Computed values

## Ge3Si11 (Cm), neutral vacancy on the germanium sublattice (site 1 of 3), 56-atom cell, Ge-rich
r2SCAN+rVV10 results
remark: doubtful: it includes the strain energy of another functional's geometry
formation enthalpy: 3.84 eV

## D022 Ga3Nb (100), 3.8 Å film
PBE results
near-Fermi-level density of states (DOS, window half-width ≈ 0.2 eV): 0.888 states/eV per atom

## AlBN2 (Cm), neutral B vacancy (site 1 of 3), 36-atom cell, from the pure elements
MACE-MPA-0+D3(BJ) (machine-learned potential) results
formation enthalpy: 4.44 eV

## Sb2Te3 (Pnma), freestanding sheet, 2 layers
PBE+D3(BJ) results
cleaving energy: 0.55 J/m2